SrCuGe [P63/mmc] / r2SCAN meta-GGA / net magnetization: 0.00 μ_B/atom
Mg3Mo2N10Si2Ta2(0001) [P-3m1, trigonal] / r2SCAN meta-GGA / work function: 5.30 eV
AlNTa3(001) [Cmcm, orthorhombic] / r2SCAN meta-GGA / specific surface energy: 2.30 J m⁻²
AlBa2HO9P2 [P21/m, monoclinic] / r2SCAN meta-GGA / heat of formation: -2.91 eV atom⁻¹
Mg5SSe3Te [P21, monoclinic] / r2SCAN meta-GGA / formation energy of the most stable exchange antisite pair: 1.75 eV
CuVMoO6 [P-1] / r2SCAN+U+rVV10 / mean atomic volume: 11.4 Å3/atom
AgF12Ta2 [P-1, triclinic] / HSE06 hybrid DFT / calculated band gap: 3.24 eV
SiAsSe [C2] / r2SCAN meta-GGA / r2SCAN-calculated ε_inf: 7.23
GeN2TeZr6 [Pmmn, orthorhombic] / a learned potential, on slabs that it relaxed and DFT didn't / average surface energy of the equilibrium crystal shape from slabs relaxed with a machine-learned potential rather than DFT: 1.74 J m⁻² / Wulff area fraction of the main facet family from slabs relaxed with a machine-learning potential but not with DFT: 26 % / equilibrium morphology flatness from MLFF-optimised slabs without DFT re-optimisation: 1.39 / equilibrium morphology elongation (slabs optimised with an ML potential, not with DFT): 1.19 / Wulff shape sphericity (MLIP-relaxed slabs, no DFT relaxation): 0.92
Al3Ga2Li2Ru4(001) [I4/mmm, tetragonal] / r2SCAN+rVV10 / ΔE_ads of oxygen calculated with this attempt's density functional: -2.26 eV / energy of adsorption of H2O using the density functional chosen for this attempt: -0.70 eV / adsorption energy of O relative to that of H2O with the functional used in the trial: -1.56 eV
NiO6V2 [C2/m, monoclinic], element: Li / r2SCAN+U / average binding energy of interstitial Li: 2.95 eV / average lithium insertion voltage: 2.95 V / volume increase of the Li-filled structure relative to the unfilled host: -14.8 % / energy of the Li-filled structure relative to competing phases: 27 meV per atom
Cs2NaLi4SbTe2 [I4/mmm] / HSE06+D3 / calculated band gap: 1.97 eV
Mo14O76PoV14 [R3, rhombohedral] / HSE06 hybrid DFT / calculated minimum direct band gap: 1.08 eV
AsCdCs [P4/nmm, tetragonal] / r2SCAN meta-GGA / r2SCAN-calculated ε_inf: 8.37
BiO8SbSc2 [P2/c, monoclinic] / r2SCAN+rVV10 / shear modulus: 79 GPa / Young's modulus: 204 GPa
Li2N8Sc2Zr5 [P-3m1, trigonal] / r2SCAN meta-GGA / calculated band gap: 0.00 eV